Computed values

Calculations on triclinic KS2F9 (P-1) with r2SCAN+rVV10 yield a valence-band density-of-states effective mass of 8.9 m_0, a NV (300 K) of 6.7e+20 cm^-3 and an E(VB) − E(VB−1) of 0.02 eV.
With r2SCAN+U+rVV10, we obtain for monoclinic CoSbO2I (P21/m) a valence-band density-of-states effective mass of 3.1 m_0, a NV (300 K) of 1.4e+20 cm^-3 and a VB1–VB2 splitting in the spin channel of the VBM of 0.04 eV.
With r2SCAN+rVV10, we obtain for CmBr4 (P-1) a valence-band density-of-states effective mass of 6.9 m_0, a NV (300 K) of 4.5e+20 cm^-3 and a VB1–VB2 splitting in the spin channel of the VBM of 0.03 eV.
With r2SCAN+rVV10, we obtain for orthorhombic GaGeCl (Cmcm) a valence-band density-of-states effective mass of 0.77 m_0, a NV (300 K) of 1.7e+19 cm^-3 and an E(VB) − E(VB−1) of 1.04 eV.